[rev-vdW-DF2] Zr(CH3)Cp adsorbed on Si-terminated ZrSi2(021) (axes c < a < b): shortest bond from adsorbate Zr to surface Si = 2.63 Å, shortest bond from adsorbate Zr to surface Zr = 3.29 Å, shortest bond from adsorbate C to surface Zr = 2.62 Å, shortest bond from adsorbate H to surface Zr = 2.25 Å, longest Zr-C bond length within the adsorbate = 2.55 Å, C-C bond length within the adsorbate = 1.42 Å